First-principles data

Calculations on the F_O–N_O center in cubic O3Y2 (charge state -1, total spin 1/2, approximate point group C1) with r²SCAN on HSE06 geometries (remark: this charge is never the stable one) yield a net spin magnetization summed over all F sites of 0.09 electrons, a net spin magnetization summed over all N sites of 0.00 electrons, a net spin magnetization summed over all O sites of 0.35 electrons and a net spin magnetization summed over all Y sites of 0.56 electrons.